Simulation summary

1. TiCuSb (space group I4/mmm), (001) face, 13.4 Å film: DFT-LDA (remark: doubtful: it includes the strain energy of another functional's geometry) γ_surf 1.02 J/m2